| Formula | Symmetry | Theory | Result |
|---|---|---|---|
| IrTa | I4_1/amd, No. 141 | HSE06 | density of states within about 0.2 eV of the Fermi energy 0.384 states/eV per atom; average vF 5.864 10⁵ m/s; polycrystalline shear modulus in the Voigt-Reuss-Hill approximation 103.2 GPa; E_VRH 277.9 GPa; elastic stiffness coefficient c11 413.3 GPa; elastic stiffness coefficient c12 312.6 GPa |
| Ni2YSiP | I4mm, No. 107 | r2SCAN | density of states within about 0.2 eV of the Fermi energy 0.408 states/eV per atom |
| ZnPdPtSc | I-4m2, No. 119 | BLYP | density of states within about 0.2 eV of the Fermi energy 0.505 states/eV per atom; average vF 4.808 10⁵ m/s |
| SnZn2Ru4Ge | P4/mmm, No. 123 | r2SCAN | density of states within about 0.2 eV of the Fermi energy 0.958 states/eV per atom |